Simulation summary

At the DFT-HSE06 level, the (100) surface of Cs2MoOCl5 (I4mm) (7.2 Å film) shows an ionization potential of 6.79 eV.
According to DFT-PBEsol, the (1 0 0) surface of Fe-Ir compound Fe₅Ir₄ (I4/mmm) (d_slab = 7.8 Å) has a net moment of 1.27 μB per atom.
According to DFT-HSE06, substitutional Ir on the Co site (site 4 of 5) in Co-Pt compound Co₅Pt₇ (Cm) (1 out of 15) has a density of states within about 0.4 eV of the Fermi level of 0.386 states/eV per atom, a spin polarisation near the Fermi level of -11.13 %, a net spin moment of the cell of 37.14 μB and a largest spin moment on one atom of 2.435 μB.
At the PET-MAD-S 1.6 (machine-learned potential) level, the (1 1 0) surface of cesium bromide (CsBr₂) (I4/mmm) (d_slab = 13.8 Å) shows a surface energy of 0.09 J/m².